[LDA] ordered AlP0.25As0.5Sb0.25 (space group R3m, no. 160): hole effective mass (harmonic mean over directions) = 0.276 m_0
[LAK] MgSe (space group P6_3mc, no. 186): hole effective mass (harmonic mean over directions) = 0.679 m_0
[PBEsol] ordered In0.25Ga0.25Al0.5N (space group P-6m2, no. 187), at 6 GPa: hole effective mass (harmonic mean over directions) = 0.587 m_0
[mBJ] Au2BiScO4 (space group P-3m1, no. 164), lattice parameters set to Au2BiGaO4 values: hole effective mass (harmonic mean over directions) = 0.520 m_0
[r²SCAN+rVV10] ordered YGa0.5Al0.5O3 (space group R3, no. 146) (remark: doubtful): hole effective mass (harmonic mean over directions) = 1.149 m_0
[vdW-DF-C09] B2O3-I (remark: doubtful): hole effective mass (harmonic mean over directions) = 4.187 m_0
[PBE] ordered Sn0.5Ge0.25Si0.25O2 (space group I-4, no. 82) (remark: doubtful): hole effective mass (harmonic mean over directions) = 7.157 m_0
[PBEsol] NaSbO3 (space group R-3, no. 148), lattice parameters set to NaBiO3 values: hole effective mass (harmonic mean over directions) = 4.577 m_0